First-principles data

formula, symmetry, system, method, remark, substitutional energy [eV]
NbAgIn2, P4/mmm, "Mg substituting for Ag, 1 in 8", hybrid DFT (HSE06), doubtful: it includes the strain energy of another functional's geometry, 0.00
2H delafossite AgAlO₂, -, "Au_Ag, 1 of 8 replaced", vdW-DF3-opt2, -, 0.17
cubic NaPt₃O₄, Pm3̄n, "Pd_Pt, 1 of 12 replaced", DFT (r2SCAN), -, -0.02
monoclinic Li₇Mn₅O₁₂, P2/m, "Ru_Mn (site 1 of 3), 1 of 10 replaced", DFT (r2SCAN), doubtful, 2.85